Computed values

Q: What does HSE06 give for AsO$_{8}$Sc$_{2}$V (I-4, #82) (ε_[001] = +1%, uniaxial)?
A: The mean electron mass is 3.17 m_e.

Task: estimate the mTASK result for SnTeSe4 (C2/m) (remark: doubtful).
Answer: mean electron mass 0.38 m_e

Task: estimate the PBEsol result for Al$_{2}$As$_{2}$Ga$_{3}$N$_{3}$ (C2, #5).
Answer: mean electron mass 0.12 m_e

Q: What does HSE06 give for CuMgP (P4/nmm, #129)?
A: The mean electron mass is 0.46 m_e.

Task: estimate the optB88-vdW result for KMgIrCl6 (P312) (remark: doubtful).
Answer: mean electron mass 6.01 m_e

Task: estimate the PBEsol result for post-aragonite calcium carbonate (Pmmn, #59) (remark: doubtful).
Answer: mean electron mass 2.40 m_e

Q: What does PBEsol give for BaNa2HfSe4 (I-42m)?
A: The mean electron mass is 2.23 m_e.

Task: estimate the PBEsol result for Ac2HfN2Te2 (I4/mmm) (remark: doubtful).
Answer: mean electron mass 0.29 m_e

Q: What does r²SCAN+D3(BJ) give for C$_{26}$H$_{10}$F$_{2}$N$_{4}$S$_{2}$ (P-1, #2) (remark: doubtful: the cell isn't fully relaxed)?
A: The mean electron mass is 1.40 m_e.

Q: What does SCC-DFTB+LJ (tight binding) give for C$_{20}$H$_{8}$S$_{2}$ (P2$_{1}$/c, #14) (at p = 6 GPa)?
A: The mean electron mass is 4.58 m_e.

Q: What does MS2 give for t-selenium?
A: The mean electron mass is 0.24 m_e.

Q: What does HISS give for C10H4Br4N2 (Cc) (at 4 GPa)?
A: The mean electron mass is 2.12 m_e.

Q: What does TASK give for 8H-silicon carbide (ε$_{biax}$ = -2.4% in the (11-20) plane, all other strains zero)?
A: The mean electron mass is 0.35 m_e.
In the lab, unstrained SiC (α, P63mc) shows an electron mass of 0.6 m_e (averaged effective mass).

Task: estimate the rSCAN result for Be$_{3}$MgSe$_{4}$ (P-43m, #215) ((001) in-plane biaxial strain of +1.5%).
Answer: mean electron mass 0.42 m_e

Task: estimate the r²SCAN+D3(BJ) result for Mg$_{2}$S$_{3}$Sc$_{2}$Te$_{2}$ (P-3m1, #164).
Answer: mean electron mass 2.13 m_e

Q: What does LDA give for beryllium oxide (BeO) (P4$_{2}$/mnm, #136) ((100) in-plane biaxial strain of +3%)?
A: The mean electron mass is 0.58 m_e.